Relaxed structures from a DFT study of interstitial Au in InAl7N8 (Cm)

They can include metastable forms and reference structures, such as a clean host or a free molecule. Learned potentials proposed many of the starting structures, and made any amorphous part.

A periodic cell (Al28AuIn4N32, charge +3), relaxed in r2SCAN with forces of up to 0.17 eV/Å left:
65
Lattice="-5.0701 6.3149 5.4776 5.0701 6.3149 -5.4776 -5.1002 6.3149 -5.4806" pbc="T T T"
Al -1.034 11.087 -8.08
Al -2.578 15.787 -7.409
N -0.687 12.684 -7.268
Al -3.014 9.471 -7.157
N -1.115 9.473 -7.233
Al -2.615 12.816 -7.241
N -3.073 15.787 -5.572
Al 0 6.345 -5.481
In 0.067 9.473 -5.513
N 2.191 9.471 -5.498
Al 0 12.598 -5.482
In -5.075 6.296 -5.434
N -2.982 6.282 -5.438
In -5.075 12.649 -5.435
N -2.983 12.661 -5.438
Al -5.075 9.471 -5.292
N -3.207 9.473 -5.3
Al -2.379 14.213 -4.601
N -0.65 7.785 -4.509
Al -2.523 7.879 -4.514
Al 2.548 7.889 -4.538
N -5.762 7.966 -4.455
N -5.761 10.977 -4.455
Al -2.522 11.065 -4.512
N -0.649 11.159 -4.508
N -5.735 14.395 -4.428
N -5.736 17.179 -4.431
Au -4.261 15.784 -3.275
Al 0.069 4.822 -2.755
Al -0.034 7.891 -2.775
N 1.862 7.918 -2.763
Al -0.033 11.052 -2.775
N -2.792 4.588 -2.744
N 2.041 4.835 -2.734
Al -5.084 7.883 -2.734
N -3.177 7.865 -2.717
Al -5.085 11.058 -2.733
N -3.178 11.078 -2.716
N -2.79 14.353 -2.744
Al -6.108 14.171 -2.6
N -5.77 9.471 -2.032
N -0.669 6.324 -1.944
Al -2.525 9.471 -1.892
N -0.617 9.471 -1.885
N -0.668 12.619 -1.944
N -0.197 3.158 -1.777
Al -2.575 6.295 -1.846
Al -7.684 12.443 -1.764
N -5.757 12.574 -1.791
Al -2.574 12.647 -1.846
Al -2.112 3.156 -1.715
In -5.065 9.472 -0.098
N -2.957 9.473 -0.057
Al -0.013 9.472 -0.143
N -3.124 6.29 -0.023
N -3.124 12.652 -0.023
Al -2.623 7.893 0.829
Al -2.619 11.05 0.83
Al -2.522 4.739 0.939
Al -7.45 11.045 0.876
N -5.588 7.775 0.974
N -5.589 11.168 0.974
N -3.208 4.711 2.714
Al -5.004 7.808 2.724
N -3.031 7.793 2.74

A periodic cell (Al28AuIn4N32, charge +3, atomic moments summing to 1.6 μB), relaxed in r2SCAN with forces of up to 0.17 eV/Å left:
65
Lattice="-5.0701 6.3149 5.4776 5.0701 6.3149 -5.4776 -5.1002 6.3149 -5.4806" pbc="T T T"
Al -1.018 11.13 -8.164
Al -2.609 15.786 -7.366
N -0.965 9.471 -7.33
N -0.689 12.686 -7.277
Al -3.002 9.472 -7.212
Al -2.614 12.804 -7.232
Al -0.003 6.356 -5.489
N 1.927 6.358 -5.502
In 0.077 9.472 -5.494
N 2.191 9.472 -5.488
Al -0.003 12.587 -5.489
N -3.131 15.786 -5.454
In -5.075 6.3 -5.438
N -2.979 6.287 -5.43
N -3.152 9.472 -5.355
In -5.075 12.643 -5.438
N -2.979 12.657 -5.43
Al -5.05 9.472 -5.315
Al -2.381 14.182 -4.559
N -0.648 7.791 -4.507
Al -2.517 7.879 -4.511
Al 2.558 7.896 -4.531
N -5.745 7.982 -4.46
N -5.745 10.961 -4.46
Al -2.517 11.064 -4.511
N -0.649 11.153 -4.507
N -5.843 14.348 -4.509
N -5.843 17.225 -4.509
Au -4.258 15.786 -3.205
Al -0.027 7.899 -2.768
Al -0.027 11.044 -2.768
N -2.721 4.649 -2.705
Al 0.058 4.824 -2.748
N 2.052 4.823 -2.733
Al -5.091 7.895 -2.73
N -3.181 7.876 -2.718
N 1.868 7.921 -2.743
Al -5.091 11.048 -2.73
N -3.181 11.068 -2.719
Al -6.089 14.128 -2.686
N -2.72 14.294 -2.705
N -5.806 9.472 -2.011
N -0.642 6.339 -1.944
Al -2.529 9.472 -1.889
N -0.618 9.472 -1.879
N -0.642 12.604 -1.943
N -0.195 3.157 -1.782
Al -2.547 6.318 -1.831
Al -7.684 12.453 -1.754
N -5.76 12.572 -1.799
Al -2.547 12.625 -1.831
Al -2.116 3.157 -1.708
In -5.091 9.472 -0.085
N -3.001 9.472 -0.068
Al -0.103 9.472 -0.098
N -3.143 6.271 -0.025
Al -2.655 7.882 0.802
Al -2.655 11.061 0.802
Al -2.513 4.732 0.946
Al -7.452 11.075 0.919
N -5.586 7.765 0.977
N -5.586 11.178 0.977
N -3.202 4.708 2.734
Al -5.013 7.804 2.73
N -3.018 7.805 2.745

A periodic cell (Al28AuIn4N32, charge +1), relaxed in r2SCAN with forces of up to 0.23 eV/Å left:
65
Lattice="-5.0701 6.3149 5.4776 5.0701 6.3149 -5.4776 -5.1002 6.3149 -5.4806" pbc="T T T"
Al -0.039 11.004 -8.103
N -0.735 9.417 -7.415
Al -2.614 9.44 -7.309
Al -2.531 12.602 -7.312
N -0.626 12.602 -7.277
Al -2.613 15.764 -7.309
In 0.007 9.343 -5.465
N -3.207 9.511 -5.492
In -5.078 12.601 -5.476
N -2.972 12.603 -5.488
N -3.206 15.693 -5.492
N -2.902 6.287 -5.412
N 2.557 6.287 -5.415
N 2.119 9.395 -5.444
Al -0.02 12.603 -5.44
Al -1.121 6.286 -4.865
Al -2.506 11.031 -4.579
Al -2.505 14.173 -4.579
Al 2.692 7.907 -4.467
N -5.774 10.901 -4.529
N -0.636 11.107 -4.507
N -5.772 14.303 -4.529
N -5.579 8.013 -4.414
Al -2.813 8.055 -4.407
N -5.578 17.19 -4.413
N -0.937 7.946 -4.246
Al -5.11 10.969 -2.816
N -3.134 11.009 -2.766
Al 0.032 10.997 -2.776
Al -5.11 14.235 -2.814
N -3.134 14.194 -2.766
N 1.904 4.721 -2.728
N 1.903 7.854 -2.729
N -3.236 4.671 -2.587
Al -0.019 4.684 -2.649
Al -5.108 7.885 -2.626
N -3.235 7.902 -2.587
Al -0.02 7.89 -2.648
N -5.825 12.602 -2.138
N -0.71 6.287 -1.961
Al -2.339 12.601 -2.006
N -0.513 12.602 -2.037
N -5.804 9.472 -1.939
Al -7.679 12.602 -1.912
Al -2.486 3.103 -1.796
N -0.578 3.088 -1.788
Al -2.608 6.287 -1.776
Al -2.486 9.471 -1.795
N -0.578 9.486 -1.787
Au -4.369 12.602 -0.693
Al -0.015 3.152 0.01
Al -0.014 9.423 0.011
In -5.062 9.547 0.01
N -2.95 9.493 0.035
In -0.043 12.602 -0.009
N -3.15 6.288 0.05
Al -2.541 4.699 0.938
Al -2.539 7.875 0.94
N -5.705 7.783 0.971
Al -2.377 10.982 1.012
Al -7.882 10.834 1.07
N -6.005 10.941 1.231
N -3.165 4.689 2.742
Al -5.039 7.892 2.702
N -3.165 7.885 2.743

A periodic cell (Al28AuIn4N32, charge -1), relaxed in r2SCAN with forces of up to 0.28 eV/Å left:
65
Lattice="-5.0701 6.3149 5.4776 5.0701 6.3149 -5.4776 -5.1002 6.3149 -5.4806" pbc="T T T"
Al -0.056 10.987 -8.229
N -0.715 9.456 -7.394
Al -2.607 9.451 -7.254
Al -2.487 12.622 -7.295
N -0.582 12.605 -7.331
Au -4.081 15.094 -5.894
N 1.915 6.351 -5.484
N 2.129 9.458 -5.486
N -2.852 12.582 -5.457
Al -0.058 12.553 -5.487
In -5.107 12.742 -5.455
In -5.063 18.78 -5.471
N -2.948 6.276 -5.434
Al 0.011 6.362 -5.425
In 0.027 9.438 -5.444
Al -5.109 9.458 -5.444
N -3.161 9.451 -5.418
Al 2.588 7.881 -4.572
N -5.713 7.935 -4.547
Al -2.533 7.872 -4.52
N -5.746 10.956 -4.52
Al -2.517 11.022 -4.526
N -0.651 11.129 -4.486
Al -2.341 14.161 -4.478
N -0.661 7.776 -4.429
N -5.971 17.253 -4.402
N -6.188 14.12 -4.21
N -3.194 4.692 -2.763
Al -5.081 7.836 -2.808
N -3.214 7.84 -2.751
N 1.991 7.872 -2.773
Al -5.086 11.093 -2.792
N -3.23 11.103 -2.767
Al -0.052 11.053 -2.741
Al -5.152 14.201 -2.71
N -3.177 14.217 -2.736
N 1.888 4.738 -2.612
Al 0.005 4.758 -2.623
Al -0.063 7.9 -2.623
N -5.585 9.459 -2.109
Al -7.438 9.52 -1.955
Al -2.709 9.481 -1.97
N -0.885 9.553 -2.023
N -0.782 6.277 -1.943
N -0.736 12.595 -1.929
Al -2.518 3.154 -1.842
N -0.612 3.153 -1.804
Al -2.637 6.28 -1.83
Al -7.571 12.612 -1.789
N -5.66 12.602 -1.762
Al -2.611 12.622 -1.832
N -3.232 6.226 -0.02
N -2.961 9.444 0.005
In -5.138 9.487 -0.033
N -7.285 9.595 0.028
Al -1.066 9.342 0.123
Al -2.519 4.733 0.911
Al -7.385 11.12 1.013
Al -2.737 11.137 1.03
N -5.506 7.707 1.065
Al -2.891 7.73 1.084
N -5.479 11.236 1.089
N -3.143 4.751 2.742
Al -5.109 7.855 2.868
N -3.264 7.854 2.942

A periodic cell (Al28AuIn4N32, charge -3), relaxed in r2SCAN with forces of up to 0.37 eV/Å left:
65
Lattice="-5.0701 6.3149 5.4776 5.0701 6.3149 -5.4776 -5.1002 6.3149 -5.4806" pbc="T T T"
Al -0.054 11.055 -8.289
N -0.743 9.47 -7.56
Al -2.673 9.652 -7.618
Al 2.351 9.399 -7.293
Al -2.513 12.544 -7.286
N -0.58 12.592 -7.272
Al -2.562 15.75 -7.251
N -4.077 10.593 -6.489
In -4.857 6.641 -5.502
In -0.327 9.41 -5.46
In -4.959 12.438 -5.488
Al -5.059 15.769 -5.464
N 1.918 9.441 -5.448
N -2.837 12.71 -5.401
N -3.123 15.707 -5.426
Au -3.138 9.127 -5.305
N -5.58 17.347 -4.625
Al 2.339 7.842 -4.478
Al -2.478 14.224 -4.481
N -5.697 14.251 -4.547
N -0.392 7.588 -4.375
N -6.012 8.01 -4.357
N -5.929 10.921 -4.403
Al -2.341 11.21 -4.426
N -0.475 11.232 -4.383
Al -2.248 7.359 -4.229
N 2.092 4.906 -3.081
Al -5.136 14.179 -2.78
N -3.233 4.681 -2.7
Al -5.144 7.875 -2.728
Al -5.119 10.995 -2.747
N -3.178 11.022 -2.71
N -3.262 14.162 -2.75
Al 0.067 4.648 -2.58
N -3.195 7.761 -2.585
Al 0.054 7.797 -2.616
N 1.906 7.848 -2.587
Al 0.041 11.055 -2.636
N -0.918 3.008 -1.966
N -0.76 6.273 -1.935
Al -2.467 9.4 -1.904
N -5.743 9.451 -1.898
N -0.709 12.592 -1.93
N -0.551 9.428 -1.841
Al -7.538 12.614 -1.79
N -5.641 12.599 -1.829
Al -2.587 12.637 -1.85
Al -2.61 6.198 -1.724
Al -0.415 3.156 -0.113
N -2.842 9.45 -0.066
N -3.146 12.609 -0.086
Al -5.062 6.329 0.037
In -4.939 9.443 0.035
N -7.819 12.337 0.036
Al -5.04 12.481 0.033
N -3.15 6.281 0.064
Al -2.34 11.114 0.724
Al -2.458 7.852 0.893
Al -2.676 4.688 1.008
N -5.675 7.782 1.016
Al -7.532 10.86 1.025
N -5.654 11.049 1.1
N -3.143 7.876 2.682
Al -5.098 7.849 2.79
N -3.153 4.719 2.857

A periodic cell (Al28AuIn4N32, charge -3, atomic moments summing to 1 μB), relaxed in r2SCAN with forces of up to 0.30 eV/Å left:
65
Lattice="-5.0701 6.3149 5.4776 5.0701 6.3149 -5.4776 -5.1002 6.3149 -5.4806" pbc="T T T"
Al -0.031 11.049 -8.297
N -0.684 9.465 -7.613
Al -2.647 9.602 -7.569
Al 2.354 9.397 -7.304
Al -2.475 12.569 -7.31
N -0.563 12.6 -7.305
Al -2.556 15.763 -7.259
N -4.157 10.536 -6.469
In -4.917 6.52 -5.485
In -0.339 9.391 -5.504
In -4.964 12.418 -5.499
Al -5.069 15.745 -5.469
N 1.933 9.446 -5.449
N -2.844 12.704 -5.429
N -3.124 15.723 -5.433
Au -3.107 9.209 -5.261
N -5.703 14.227 -4.559
N -5.608 17.307 -4.618
Al 2.367 7.855 -4.491
Al -2.489 14.224 -4.499
N -0.385 7.595 -4.369
N -5.955 7.986 -4.414
N -5.965 10.951 -4.375
N -0.511 11.208 -4.397
Al -2.379 11.251 -4.354
Al -2.243 7.421 -4.212
N 2.089 4.885 -3.031
Al -5.091 7.897 -2.759
Al -5.124 14.164 -2.795
N -3.252 14.151 -2.758
N -3.214 4.682 -2.71
Al -5.107 11.001 -2.745
Al 0.081 4.636 -2.588
N -3.172 7.741 -2.551
Al 0.071 7.795 -2.62
N 1.934 7.863 -2.611
Al 0.035 11.043 -2.648
N -3.169 11.078 -2.627
N -0.917 2.976 -1.968
N -0.742 6.265 -1.946
N -5.739 9.448 -1.919
Al -2.471 9.408 -1.911
N -0.688 12.599 -1.933
N -0.548 9.421 -1.841
Al -7.549 12.648 -1.78
N -5.652 12.605 -1.809
Al -2.571 12.663 -1.811
Al -2.591 6.186 -1.72
Al -0.424 3.203 -0.08
N -2.853 9.443 -0.06
Al -5.075 6.312 0.016
In -4.949 9.438 0.017
Al -5.023 12.498 0.038
N -3.129 12.617 -0.048
N -3.169 6.27 0.06
N -7.893 12.402 0.062
Al -2.368 11.089 0.758
Al -2.469 7.839 0.887
Al -2.695 4.701 1.018
N -5.689 7.77 0.988
Al -7.539 10.887 1.016
N -5.662 11.059 1.076
Al -5.105 7.846 2.748
N -3.165 7.863 2.663
N -3.164 4.733 2.871

A periodic cell (Al28AuIn4N32, charge -2, atomic moments summing to 0.6 μB), relaxed in r2SCAN with forces of up to 0.55 eV/Å left:
65
Lattice="-5.0701 6.3149 5.4776 5.0701 6.3149 -5.4776 -5.1002 6.3149 -5.4806" pbc="T T T"
N -1.198 11.204 -9.557
Al -0.049 11.051 -8.143
N -0.711 9.446 -7.4
Al -2.476 12.606 -7.3
N -0.562 12.666 -7.271
Al -2.635 9.444 -7.222
Au -4.361 15.782 -5.777
N 1.856 6.369 -5.524
N 2.153 9.446 -5.485
N -2.879 12.621 -5.457
Al -0.031 12.584 -5.483
In -5.037 12.975 -5.484
In -5.041 18.552 -5.479
Al -5.089 9.446 -5.447
N -3.141 9.444 -5.4
In 0.043 9.446 -5.422
Al 2.635 7.839 -4.598
N -5.662 7.873 -4.603
N -5.661 11.022 -4.604
N -0.649 7.723 -4.539
Al -2.515 7.854 -4.529
Al -2.516 11.036 -4.53
N -0.649 11.168 -4.535
Al -2.384 14.184 -4.548
N -6.25 14.027 -4.094
Al -5.043 7.833 -2.851
Al -5.043 11.058 -2.853
N -3.168 4.694 -2.752
Al 0.008 7.843 -2.793
N 1.98 7.827 -2.796
Al 0.007 11.044 -2.788
N -3.169 14.197 -2.756
N -3.174 7.847 -2.741
N -3.174 11.042 -2.742
Al -5.119 14.158 -2.666
Al -0.065 4.736 -2.587
N 1.779 4.721 -2.506
N -0.715 9.442 -2.334
N -5.604 9.446 -2.196
Al -7.467 9.441 -1.989
N -0.738 6.33 -1.944
Al -2.491 9.445 -1.932
N -0.739 12.56 -1.941
Al -2.525 3.13 -1.844
N -0.64 3.128 -1.793
Al -2.597 6.296 -1.841
N -5.637 12.541 -1.801
Al -7.55 12.592 -1.818
Al -2.598 12.595 -1.843
N -7.282 9.438 -0.087
In -5.126 9.443 -0.128
N -3.208 6.209 -0.041
N -7.947 12.584 0.022
Al -5.107 12.622 -0.012
N -2.933 9.447 0.052
Al -1.202 9.46 0.783
Al -2.434 4.735 0.881
Al -7.465 11.013 0.928
N -5.475 7.718 1.077
Al -2.955 7.68 1.094
N -5.473 11.171 1.073
Al -2.973 11.216 1.097
N -3.091 4.743 2.684
Al -5.129 7.837 2.891
N -3.284 7.848 2.967

A periodic cell (Al28AuIn4N32, atomic moments summing to 0.7 μB), relaxed in r2SCAN with forces of up to 0.26 eV/Å left:
65
Lattice="-5.0701 6.3149 5.4776 5.0701 6.3149 -5.4776 -5.1002 6.3149 -5.4806" pbc="T T T"
Al -0.034 10.995 -8.105
N -0.729 9.404 -7.435
Al -2.605 9.434 -7.331
Al -2.531 12.596 -7.329
N -0.635 12.592 -7.292
Al -2.603 15.769 -7.33
In 0.005 9.255 -5.472
N 2.136 9.387 -5.463
N -3.22 9.519 -5.53
In -5.073 12.596 -5.475
N -2.963 12.598 -5.503
Al -0.008 12.597 -5.463
Al -5.094 15.746 -5.48
N -3.193 15.69 -5.514
N -2.888 6.294 -5.417
Al -1.11 6.347 -4.714
N -5.768 10.881 -4.563
Al -2.481 11.013 -4.604
N -0.609 11.087 -4.553
Al -2.484 14.174 -4.597
N -5.765 14.315 -4.563
Al 2.7 7.868 -4.514
N -5.54 8.007 -4.426
Al -2.901 8.063 -4.41
N -5.543 17.189 -4.417
N -1.068 8.066 -4.137
N 1.915 4.719 -2.76
N 1.916 7.853 -2.753
Al -5.079 10.971 -2.846
N -3.12 10.979 -2.801
Al 0.037 11.002 -2.809
Al -5.09 14.218 -2.842
N -3.123 14.198 -2.796
Al -0.01 4.673 -2.667
N -3.236 4.674 -2.592
Al -5.126 7.881 -2.623
N -3.27 7.886 -2.563
Al -0.013 7.916 -2.644
N -5.779 12.586 -2.267
N -0.532 12.6 -2.105
N -0.699 6.288 -1.982
N -5.8 9.483 -1.958
Al -2.38 12.578 -1.996
Al -7.602 12.599 -1.925
Al -2.48 3.099 -1.822
N -0.571 3.075 -1.811
Al -2.61 6.283 -1.782
Al -2.47 9.456 -1.823
N -0.559 9.51 -1.777
Au -4.406 12.729 -0.574
In -0.037 12.592 -0.072
Al -0.018 3.144 -0.021
N -3.137 6.281 0.042
N -2.942 9.495 0.015
In -5.058 9.6 -0.007
N -2.388 12.576 -0.019
Al -2.533 4.689 0.928
N -5.682 7.795 0.926
Al -2.531 7.876 0.925
Al -7.893 10.846 1.048
Al -2.352 10.991 0.971
N -6.043 10.921 1.251
N -3.157 4.692 2.731
Al -5.033 7.882 2.667
N -3.155 7.878 2.729

A periodic cell (Al28AuIn4N32, charge +2, atomic moments summing to 0.8 μB), relaxed in r2SCAN with forces of up to 0.11 eV/Å left:
65
Lattice="-5.0701 6.3149 5.4776 5.0701 6.3149 -5.4776 -5.1002 6.3149 -5.4806" pbc="T T T"
Al -1.042 11.098 -8.179
Al -2.605 15.786 -7.366
N -1.107 9.472 -7.3
N -0.699 12.669 -7.291
Al -3.042 9.472 -7.2
Al -2.624 12.798 -7.241
Al -0.009 6.364 -5.503
N 1.921 6.364 -5.517
In 0.064 9.471 -5.532
N 2.199 9.472 -5.486
Al -0.009 12.579 -5.503
N -3.112 15.786 -5.5
In -5.075 6.283 -5.436
N -2.977 6.281 -5.428
In -5.074 12.66 -5.436
N -2.977 12.662 -5.429
Al -5.049 9.472 -5.295
N -3.176 9.472 -5.322
Al -2.389 14.216 -4.568
N -0.645 7.798 -4.504
Al -2.516 7.879 -4.51
Al 2.555 7.894 -4.536
N -5.748 7.974 -4.463
N -5.748 10.97 -4.463
Al -2.516 11.064 -4.51
N -0.645 11.145 -4.505
N -5.863 14.344 -4.517
N -5.864 17.228 -4.518
Au -4.216 15.784 -2.946
Al 0.038 4.834 -2.766
Al -0.019 7.912 -2.762
N 1.874 7.922 -2.756
Al -0.019 11.031 -2.762
N -2.64 4.64 -2.714
N 2.018 4.84 -2.747
Al -5.091 7.884 -2.732
N -3.176 7.869 -2.713
Al -5.091 11.06 -2.733
N -3.176 11.075 -2.714
Al -6.114 14.16 -2.701
N -2.637 14.303 -2.714
N -5.797 9.472 -2.034
N -0.631 6.353 -1.945
Al -2.515 9.472 -1.879
N -0.63 12.59 -1.945
N -0.157 3.157 -1.775
Al -2.531 6.303 -1.839
N -0.602 9.472 -1.848
Al -7.695 12.459 -1.763
N -5.77 12.589 -1.813
Al -2.531 12.64 -1.839
Al -2.063 3.157 -1.699
In -5.098 9.472 -0.103
N -3.012 9.472 -0.072
N -3.149 6.265 -0.039
Al -0.048 9.472 -0.032
Al -2.659 7.878 0.794
Al -2.659 11.066 0.793
Al -2.515 4.735 0.941
N -5.583 7.761 0.948
Al -7.46 11.041 0.909
N -5.585 11.182 0.949
N -3.196 4.706 2.722
Al -5.032 7.795 2.712
N -3.052 7.788 2.731

A periodic cell (Al28AuIn4N32, charge +4, atomic moments summing to 0.8 μB), relaxed in r2SCAN with forces of up to 0.20 eV/Å left:
65
Lattice="-5.0701 6.3149 5.4776 5.0701 6.3149 -5.4776 -5.1002 6.3149 -5.4806" pbc="T T T"
Al -1.009 11.122 -8.144
N -0.58 9.48 -7.493
N -0.69 12.678 -7.255
Al -2.636 15.783 -7.286
Al -3.186 9.473 -7.187
Al -2.598 12.825 -7.188
Al 0.022 6.413 -5.491
N 1.923 6.402 -5.494
In 0.12 9.473 -5.515
N 2.229 9.473 -5.472
Al 0.03 12.532 -5.491
In -5.046 6.272 -5.415
N -2.946 6.266 -5.393
N -3.15 9.471 -5.352
In -5.046 12.683 -5.421
N -2.947 12.674 -5.392
Al -5.076 9.476 -5.268
N -2.785 15.781 -5.302
N -0.649 7.819 -4.5
Al -2.515 7.878 -4.51
Al 2.57 7.911 -4.503
Al -2.512 11.063 -4.507
N -0.645 11.127 -4.5
Al -2.227 14.135 -4.507
N -5.883 14.335 -4.465
N -5.956 17.294 -4.487
N -5.738 7.966 -4.444
N -5.733 10.99 -4.444
Au -4.219 15.788 -3.619
N -2.747 4.607 -2.736
Al 0.051 4.845 -2.691
N -3.214 7.846 -2.726
Al -5.114 7.877 -2.718
Al -0.046 7.907 -2.743
N 1.855 7.928 -2.704
Al -0.038 11.027 -2.745
Al -5.109 11.067 -2.716
N -3.209 11.082 -2.722
N -2.687 14.284 -2.712
N 2.059 4.815 -2.646
Al -6.075 14.145 -2.646
N -5.806 9.472 -1.989
Al -2.624 9.463 -2
N -0.675 6.341 -1.918
N -0.707 9.469 -1.893
N -0.652 12.587 -1.914
N -0.181 3.156 -1.758
Al -2.579 6.292 -1.83
N -5.762 12.58 -1.778
Al -2.558 12.623 -1.815
Al -2.156 3.143 -1.716
Al -7.67 12.43 -1.714
In -5.089 9.471 -0.074
N -2.899 9.47 -0.061
Al -0.94 9.496 -0.085
N -3.128 6.236 -0.014
Al -2.788 7.816 0.891
Al -2.803 11.141 0.888
Al -2.495 4.717 0.975
N -5.413 7.731 0.999
Al -7.301 11.114 0.96
N -5.42 11.211 1
N -3.208 4.695 2.771
Al -5.023 7.778 2.788
N -3 7.816 2.827

A periodic cell (Al28AuIn4N32, charge +5), relaxed in r2SCAN with forces of up to 0.23 eV/Å left:
65
Lattice="-5.0701 6.3149 5.4776 5.0701 6.3149 -5.4776 -5.1002 6.3149 -5.4806" pbc="T T T"
Al -1.001 11.136 -8.099
N -0.616 9.471 -7.466
Al -2.649 15.785 -7.303
Al -3.145 9.472 -7.176
N -0.677 12.695 -7.242
Al -2.589 12.833 -7.188
Al 0.032 6.394 -5.479
N 1.952 6.385 -5.485
In 0.119 9.47 -5.488
N 2.223 9.471 -5.465
Al 0.031 12.546 -5.48
In -5.052 6.279 -5.434
N -2.954 6.268 -5.4
In -5.051 12.664 -5.433
N -2.952 12.675 -5.4
Al -5.072 9.471 -5.277
N -3.147 9.471 -5.345
N -2.809 15.786 -5.313
N -0.649 7.802 -4.506
Al -2.515 7.875 -4.516
Al 2.575 7.912 -4.497
Al -2.515 11.067 -4.516
N -0.65 11.139 -4.507
Al -2.231 14.14 -4.528
N -5.734 7.959 -4.445
N -5.735 10.983 -4.445
N -5.783 14.364 -4.434
N -5.788 17.209 -4.437
Au -4.247 15.786 -3.608
N -2.828 4.582 -2.757
Al -0.05 7.896 -2.756
Al -0.049 11.047 -2.757
N -2.825 14.359 -2.76
Al 0.074 4.835 -2.686
N 2.087 4.812 -2.655
Al -5.108 7.881 -2.72
N -3.21 7.855 -2.727
N 1.85 7.92 -2.707
Al -5.109 11.062 -2.72
N -3.211 11.088 -2.728
Al -6.078 14.122 -2.621
N -5.814 9.471 -1.989
Al -2.616 9.472 -2.007
N -0.696 6.321 -1.93
N -0.699 9.472 -1.917
N -0.698 12.62 -1.931
N -0.201 3.156 -1.764
Al -2.602 6.298 -1.832
N -5.748 12.563 -1.764
Al -2.604 12.644 -1.831
Al -2.166 3.155 -1.705
Al -7.659 12.424 -1.71
In -5.077 9.475 -0.087
Al -0.912 9.469 -0.122
N -3.119 6.241 -0.009
N -2.864 9.47 -0.047
Al -2.821 7.821 0.9
Al -2.806 11.121 0.9
Al -2.495 4.716 0.981
N -5.413 7.749 1.009
Al -7.306 11.119 0.953
N -5.422 11.195 1.011
N -3.22 4.707 2.772
Al -4.999 7.794 2.793
N -2.985 7.817 2.823

A periodic cell (Al28AuIn4N32, charge -1), relaxed in r2SCAN with forces of up to 0.58 eV/Å left:
65
Lattice="-5.0701 6.3149 5.4776 5.0701 6.3149 -5.4776 -5.1002 6.3149 -5.4806" pbc="T T T"
N -1.21 11.296 -9.508
Al -0.047 11.072 -8.111
N -0.717 9.45 -7.419
Al 2.548 9.43 -7.318
Al -2.473 12.589 -7.303
Al -2.63 9.437 -7.241
N -0.555 12.672 -7.218
Au -4.331 16.136 -5.884
N 2.128 9.434 -5.487
N -2.952 12.636 -5.454
In -5.066 12.787 -5.483
Al -5.096 9.435 -5.447
N -3.15 9.433 -5.415
In 0.017 9.436 -5.439
Al 0.018 12.583 -5.446
In -5.1 18.683 -5.443
N -0.669 7.707 -4.559
Al 2.6 7.839 -4.586
N -5.698 7.92 -4.552
N -5.695 10.971 -4.562
Al -2.53 7.841 -4.533
Al -2.531 11.029 -4.539
N -0.663 11.161 -4.531
Al -2.335 14.128 -4.511
N -6.033 14.169 -4.263
Al -5.046 7.836 -2.81
Al 0 7.813 -2.83
N 1.961 7.803 -2.783
Al -5.044 11.041 -2.823
Al -0.018 11.024 -2.779
N -3.174 14.194 -2.766
N -3.168 4.689 -2.729
N -3.177 7.837 -2.739
N -3.17 11.034 -2.745
Al -5.105 14.174 -2.684
Al -0.08 4.713 -2.606
N 1.758 4.71 -2.506
N -0.707 9.389 -2.299
N -5.598 9.444 -2.14
Al -7.456 9.385 -1.979
N -0.725 6.322 -1.943
Al -2.496 9.433 -1.931
N -0.73 12.567 -1.939
N -0.628 3.102 -1.794
Al -2.591 6.29 -1.84
Al -7.572 12.563 -1.812
N -5.661 12.558 -1.841
Al -2.599 12.594 -1.845
N -7.342 9.341 -0.066
In -5.132 9.419 -0.083
N -3.233 12.682 -0.052
N -3.152 6.222 -0.009
N -7.993 12.569 0.019
Al -5.129 12.61 -0.038
N -2.901 9.464 0.061
Al -1.144 9.612 0.715
Al -2.467 4.694 0.904
Al -7.512 10.976 0.936
N -5.498 7.698 1.089
Al -2.779 7.715 1.052
N -5.52 11.161 1.057
Al -2.981 11.234 1.111
N -3.105 4.705 2.705
Al -5.081 7.823 2.868
N -3.207 7.829 2.892

A periodic cell (Al28AuIn4N32, charge -1), relaxed in r2SCAN with forces of up to 0.21 eV/Å left:
65
Lattice="-5.0701 6.3149 5.4776 5.0701 6.3149 -5.4776 -5.1002 6.3149 -5.4806" pbc="T T T"
Al -0.03 10.981 -8.077
N -0.752 9.409 -7.41
Al -2.621 9.438 -7.318
Al -2.547 12.587 -7.31
N -0.65 12.578 -7.268
Al -2.615 15.758 -7.314
N -3.243 9.516 -5.521
N -2.967 12.592 -5.479
Al -5.076 15.736 -5.45
N -3.178 15.695 -5.49
N -2.943 6.303 -5.442
In -0.015 9.213 -5.44
N 2.155 9.402 -5.448
In -5.081 12.597 -5.409
Al -0.015 12.593 -5.443
Al -1.16 6.42 -4.907
N -5.761 10.854 -4.554
Al -2.497 11 -4.586
N -0.626 11.07 -4.553
Al -2.492 14.169 -4.575
Al 2.696 7.839 -4.514
N -5.757 14.329 -4.519
N -5.528 8.007 -4.409
Al -2.969 8.07 -4.356
N -5.495 17.172 -4.385
N -1.165 8.071 -4.069
N 1.907 4.722 -2.759
Al -5.107 10.977 -2.819
N -3.136 10.97 -2.775
Al 0.02 10.978 -2.811
Al -5.12 14.171 -2.756
N -3.127 14.178 -2.769
Al -0.032 4.715 -2.678
N 1.912 7.842 -2.73
N -3.226 4.675 -2.57
Al -5.156 7.874 -2.596
Al -0.046 7.89 -2.637
N -3.311 7.876 -2.504
N -5.865 12.547 -2.324
N -0.514 12.599 -2.148
Al -7.641 12.586 -1.97
Al -2.371 12.551 -1.981
N -0.695 6.288 -1.907
N -5.815 9.479 -1.934
Al -2.492 3.091 -1.802
N -0.584 3.089 -1.833
Al -2.6 6.282 -1.754
Al -2.478 9.446 -1.798
N -0.564 9.5 -1.748
Au -4.255 12.949 -0.363
In -0.034 12.581 -0.086
Al -0.035 3.137 -0.029
N -2.944 9.49 0.039
In -5.061 9.641 0.009
N -2.223 12.51 -0.047
N -3.14 6.278 0.072
N -5.69 7.818 0.913
Al -2.52 4.683 0.951
Al -2.521 7.875 0.951
Al -2.305 10.973 0.986
Al -7.893 10.871 1.066
N -6.046 11.017 1.222
N -3.188 4.659 2.733
Al -5.047 7.894 2.653
N -3.18 7.892 2.732
